Computed values

According to r²SCAN, IrCo3Ni (space group R3m) has a transverse speed of sound in a polycrystal of 3.159 km/s and an elastic Debye temperature of 461.0 K.